First-principles data

Ac3NCl6 [P-1, No. 2] by r2SCAN+rVV10 → mean Bader charge (Ac) 2.19 e, mean Bader charge (N) -1.86 e, mean Bader charge (Cl) -0.78 e
La10Se19 [P42/n, No. 86] by r2SCAN+rVV10 → mean Bader charge (La) 1.83 e, mean Bader charge (Se) -0.96 e
Cu7Zn4Ge [P-1, No. 2] by r2SCAN → mean Bader charge (Cu) -0.08 e, mean Bader charge (Zn) 0.18 e, mean Bader charge (Ge) -0.13 e
Tl3AtF2 [P21/m] by r2SCAN+rVV10 → mean Bader charge (Tl) 0.71 e, mean Bader charge (At) -0.55 e, mean Bader charge (F) -0.79 e
Cs4TlI5 [I4, No. 79] by r2SCAN+rVV10 → mean Bader charge (Cs) 0.81 e, mean Bader charge (Tl) 0.61 e, mean Bader charge (I) -0.77 e
RbCrSnTe3 [P21/m, No. 11] by r2SCAN+rVV10 → mean Bader charge (Rb) 0.79 e, mean Bader charge (Cr) 1.05 e, mean Bader charge (Sn) 0.48 e, mean Bader charge (Te) -0.77 e
Sc3IrGa5 [Amm2] by r2SCAN → mean Bader charge (Sc) 1.50 e, mean Bader charge (Ir) -1.65 e, mean Bader charge (Ga) -0.57 e
Mg(NH3)2I2 [C2/m] by r2SCAN+rVV10 → mean Bader charge (Mg) 1.71 e, mean Bader charge (N) -1.28 e, mean Bader charge (H) 0.41 e, mean Bader charge (I) -0.81 e
WO3 [P63cm] by r2SCAN → mean Bader charge (W) 3.18 e, mean Bader charge (O) -1.06 e
ReF5 [C2/c, No. 15] by r2SCAN+rVV10 → mean Bader charge (Re) 2.93 e, mean Bader charge (F) -0.59 e
Sc3Ag2Sn [Cmmm, No. 65] by r2SCAN → mean Bader charge (Sc) 1.48 e, mean Bader charge (Ag) -1.45 e, mean Bader charge (Sn) -1.56 e
Y6CO3N2 [C2/m] by r2SCAN → mean Bader charge (Y) 1.85 e, mean Bader charge (C) -2.35 e, mean Bader charge (O) -1.56 e, mean Bader charge (N) -2.03 e
HfNbCAs [P-3m1, No. 164] by r2SCAN → mean Bader charge (Hf) 1.81 e, mean Bader charge (Nb) 1.52 e, mean Bader charge (C) -2.05 e, mean Bader charge (As) -1.27 e
ZrTiAl [Cmcm] by r2SCAN → mean Bader charge (Zr) 0.67 e, mean Bader charge (Ti) 0.50 e, mean Bader charge (Al) -1.17 e
CuPS3 [R-3, No. 148] by r2SCAN+rVV10 → mean Bader charge (Cu) 0.74 e, mean Bader charge (P) 1.32 e, mean Bader charge (S) -0.69 e
LiBaPu2N4 [Cmcm] by r2SCAN → mean Bader charge (Li) 0.85 e, mean Bader charge (Ba) 1.39 e, mean Bader charge (Pu) 2.01 e, mean Bader charge (N) -1.56 e
Ta2FePd [P4/mmm, No. 123] by r2SCAN → mean Bader charge (Ta) 0.83 e, mean Bader charge (Fe) -0.72 e, mean Bader charge (Pd) -0.94 e
La2CdO2Se2 [P42/nmc, No. 137] by r2SCAN → mean Bader charge (La) 2.06 e, mean Bader charge (Cd) 0.77 e, mean Bader charge (O) -1.34 e, mean Bader charge (Se) -1.09 e
NaVOF4 [P21/c, No. 14] by r2SCAN → mean Bader charge (Na) 0.92 e, mean Bader charge (V) 2.46 e, mean Bader charge (O) -0.70 e, mean Bader charge (F) -0.67 e
LaAu6In2 [Immm, No. 71] by r2SCAN → mean Bader charge (La) 1.74 e, mean Bader charge (Au) -0.56 e, mean Bader charge (In) 0.81 e
LaPdSnGe [Cmcm] by r2SCAN → mean Bader charge (La) 1.54 e, mean Bader charge (Pd) -0.84 e, mean Bader charge (Sn) -0.59 e, mean Bader charge (Ge) -0.11 e
Ba3Au3Zn8 [Immm] by r2SCAN → mean Bader charge (Ba) 1.26 e, mean Bader charge (Au) -1.04 e, mean Bader charge (Zn) -0.08 e
LaNb6Sn6 [P6/mmm, No. 191] by r2SCAN → mean Bader charge (La) 1.35 e, mean Bader charge (Nb) 0.48 e, mean Bader charge (Sn) -0.71 e
BaCaPt2Zn2 [P-3m1, No. 164] by r2SCAN → mean Bader charge (Ba) 1.29 e, mean Bader charge (Ca) 1.40 e, mean Bader charge (Pt) -1.43 e, mean Bader charge (Zn) 0.09 e